First-principles data

## In5 Rh2 (100) (No. 12), d_slab = 13.2 Å
hybrid DFT (HSE06) results
work function φ: 4.36 eV

## Hf2Nb2C3 (C2/m), (001) surface, 16.0 Å film
DFT (PBEsol) results
work function φ: 3.62 eV

## Al2 Hf1 Ta2, (100) slab, thickness ≈ 11 Å, indices referred to the ordered cell
hybrid DFT (HSE06) results
work function φ: 4.12 eV

## Cu2 In1 Mg1, (110) slab, approximately 11 Å thick
BEEF-vdW results
work function φ: 4.31 eV

## Au1 Ir2 Zn3 (110) (No. 123), d_slab = 6.5 Å
r2SCAN+SOC results
work function φ: 4.99 eV

## Ta2 Te3 (No. 12), 2D form, 2-layer-thick film
HISS results
work function φ: 4.93 eV

## Ca2 Si2 Sr1 Zn2 (11-20) (No. 166), d_slab = 6.3 Å
HSE12s results
work function φ: 3.48 eV

## Pb3SnSe4 (C2/m), (010) surface, 10.7 Å film
DFT (PBEsol) results
work function φ: 4.26 eV

## Ta8Sn (I4/mmm), (100) surface, 19.6 Å film
BEEF-vdW results
work function φ: 4.28 eV

## As1 La2 Te1 (110) (No. 123), d_slab = 15.6 Å
DFT (r2SCAN) results
work function φ: 2.81 eV

## Mg4Pt2Ga3 (C2/m), (001) surface, 10.9 Å film
EV93 results
work function φ: 3.38 eV

## Ge1 S1 Y1 (100) (No. 129), d_slab = 11.2 Å
DFT (r2SCAN) results
work function φ: 4.28 eV

## Ir2 Si1 Zr1 (001) (No. 63), d_slab = 6.9 Å
hybrid DFT (HSE06) results
work function φ: 4.61 eV

## Ir4 Ru1 Y5 (110) (No. 123), d_slab = 4.8 Å
r2SCAN+SOC results
work function φ: 3.25 eV

## Mo5 Ta1 (10-10) (No. 164), d_slab = 11.6 Å
DFT (PBEsol) results
work function φ: 4.06 eV

## Ba1 Mn1 P1 (100) (No. 129), d_slab = 5.7 Å
hybrid DFT (HSE06) results
remark: doubtful
work function φ: 2.62 eV